DFT results

With PBE, we obtain for VRuO₄ [Cmmm, #65] a ρ_calc of 5.835 g/cc, an average nearest-neighbor distance of 1.923 Å, a length of lattice vector a of 6.574 Å, a lattice parameter b of 6.668 Å, a cell parameter along the c axis of 2.804 Å and an avg. NN distance at the Ru site (6 neighbors) of 1.995 Å. Calculations on Ca₂BaAs₂ [P3̄m1, #164] with PET-OMat-S (machine-learned potential) yield a single-crystal elastic constant C44 of 27.39 GPa.